Computed values

## monoclinic HfO2 in P2_1/c, tin–vacancy defect pair (SnHf–VHf), lowest-energy state along the hop path
HSE06 results
remark: a rival form or path lies close; not checked against measurements
relaxation volume (charge -4, Fermi level at the valence band top): 10.2 Å³
relaxation volume (charge -4, Fermi level at the conduction band bottom): 10.0 Å³

## monoclinic ZnGaInO4 in P2/m, zinc antisite on the gallium site (ZnGa), ordered-cation model, ground-state structure for each q
HSEsol results
remark: not checked against measurements
relaxation volume (charge +1, Fermi level at the valence band top): 1.8 Å³
relaxation volume (charge +1, Fermi level at the conduction band bottom): 5.5 Å³